Computed values

- Si0.515Al0.405Y0.08O1.235N0.348 glass: DFT-r2SCAN (remark: a learned potential made the glass) formation energy -2.60 eV/atom
- Ge15Si20As25S40 glass: r2SCAN+D3 (remark: a learned potential made the glass) formation energy -0.272 eV/atom
- Ge30S70 glass (at.%): r2SCAN+D3 (remark: a learned potential made the glass) formation energy -0.249 eV/atom
- amorphous Ta45Si35La20 oxide: DFT-r2SCAN (remark: a learned potential made the glass) formation energy -3.102 eV/atom
- (Ta2O5)0.44(Al2O3)0.36(La2O3)0.2 glass: DFT-r2SCAN (remark: a learned potential made the glass) formation energy -3.194 eV/atom
- amorphous Si80La20 oxynitride with 30% N: DFT-r2SCAN (remark: a learned potential made the glass) formation energy -2.455 eV/atom
- (SiO2)0.596(Al2O3)0.284(La2O3)0.119 glass: DFT-r2SCAN (remark: a learned potential made the glass) formation energy -3.146 eV/atom
- amorphous Ta45Si35Y15Sc5 oxynitride with 40% N: DFT-r2SCAN (remark: a learned potential made the glass) formation energy -2.272 eV/atom
- Ga5Si20S75 glass: r2SCAN+D3 (remark: a learned potential made the glass) formation energy -0.433 eV/atom
- (SiO2)0.63(Y2O3)0.185(Al2O3)0.113(Ta2O5)0.072 glass: DFT-r2SCAN (remark: a learned potential made the glass) formation energy -3.183 eV/atom
- amorphous Mg50Si50 oxynitride with 16% N: DFT-r2SCAN (remark: a learned potential made the glass) formation energy -2.602 eV/atom
- Ge7Si13S80 glass: r2SCAN+D3 (remark: a learned potential made the glass) formation energy -0.275 eV/atom
- amorphous Ta45Al35Y20 oxide: DFT-r2SCAN (remark: a learned potential made the glass) formation energy -3.178 eV/atom
- Ge16S84 glass: r2SCAN+D3 (remark: a learned potential made the glass) formation energy -0.0974 eV/atom
- (SiO2)0.837(Al2O3)0.116(Y2O3)0.047 glass: DFT-r2SCAN (remark: a learned potential made the glass) formation energy -3.005 eV/atom
- Ga12Si15Te73 glass: r2SCAN+D3 (remark: a learned potential made the glass) formation energy -0.0468 eV/atom
- amorphous Ta45Si35Mg20 oxynitride with 40% N: DFT-r2SCAN (remark: a learned potential made the glass) formation energy -2.099 eV/atom
- amorphous Al63Mg29Ta8 oxide: DFT-r2SCAN (remark: a learned potential made the glass) formation energy -3.043 eV/atom
- Si0.9Ti0.1O1.128N0.581 glass: DFT-r2SCAN (remark: a learned potential made the glass) formation energy -2.17 eV/atom
- amorphous Ta45Al35La20 oxide: DFT-r2SCAN (remark: a learned potential made the glass) formation energy -3.188 eV/atom
- (Al2O3)0.38(Y2O3)0.338(La2O3)0.16(SiO2)0.122 glass: DFT-r2SCAN (remark: a learned potential made the glass) formation energy -3.461 eV/atom
- Ga12Ge33Si15S40 glass: r2SCAN+D3 (remark: a learned potential made the glass) formation energy -0.246 eV/atom
- Ge11.5As24Sb13Te51.5 glass: r2SCAN+D3 (remark: a learned potential made the glass) formation energy 0.0666 eV/atom
- Ga7Ge9S84 glass: r2SCAN+D3 (remark: a learned potential made the glass) formation energy -0.119 eV/atom
- (La2O3)0.365(SiO2)0.54(Ta2O5)0.095 glass: DFT-r2SCAN (remark: a learned potential made the glass) formation energy -3.378 eV/atom